First-principles data

crystal; space group; case; method; calculated energy band gap [eV]
UGdLaO6; Imm2, #44; -; r2SCAN; 1.98
SnCd8Mg7Si16P32; P2, #3; -; HSEsol; 0.57
trisodium borate; P6_3/m, #176; -; GW (G₀W₀@r²SCAN); 6.07
Rb3Mg3CH3Br8; Ama2, #40; start: r²SCAN; GW (G₀W₀@r²SCAN); 6.33
CdAl2SnN4; Pc; -; HSE06; 2.61
LaB3C3; Pm-3n, #223; -; HSE06; 1.27
pyrite-type CdS2; -; -; G0W0 with spin-orbit coupling; 2.43
Al40BiN39; Cm, #8; -; HSE06; 3.32
AgAl31O48; R3; -; HSE06; 2.41
Al2H6B3C3P5O20; P21; -; HSE06; 6.45
Ba24RhB8O24P7; P-3m1, #164; -; HSE06; 2.09
cesium nitrate; R3m, #160; -; r²SCAN+rVV10; 3.75